As measured, MoB (phase not stated) has a formation enthalpy of -88 kJ/mol, or -0.456 eV/atom. At the PBE level, CrB-type MoB shows a ΔEf of -0.50 eV per atom.

According to r2SCAN+rVV10, SrBi2Se4 (space group I-42d) has a ΔEf of -0.95 eV per atom.

According to r2SCAN+rVV10, barium europium bismuth oxide (Ba2Eu2Bi2O) (space group I4/mmm) has a ΔEf of -1.79 eV per atom.

At the r2SCAN+U level, cobalt uranium oxide (CoU2O6) (space group C2/c) shows a ΔEf of -3.07 eV per atom.

At the rev-vdW-DF2 level, potassium molybdenum oxide (KMoO3) (space group Pm-3m) shows a ΔEf of -2.23 eV per atom.

At the PBEsol level, LuLiOF2 (space group P2_1/c) shows a ΔEf of -3.48 eV per atom.

According to r2SCAN+rVV10, lanthanum gold antimonide (La3Au3Sb4) (space group I-43d) has a ΔEf of -1.09 eV per atom.

According to HSEsol, CsRbNaSb (space group P-3m1) has a ΔEf of -0.48 eV per atom.

At the r2SCAN+rVV10 level, zinc cobalt sulfide (ZnCo2S4) (space group Pmn2_1) shows a ΔEf of -0.38 eV per atom.

At the r2SCAN level, La2IrAu intermetallic (space group Pmc2_1) shows a ΔEf of -0.89 eV per atom.

According to r2SCAN, URhIn4Ga intermetallic (space group P4/mmm) has a ΔEf of -0.41 eV per atom.

According to r2SCAN, platinum tin fluoride (PtSnF6) (space group R-3) has a ΔEf of -2.01 eV per atom.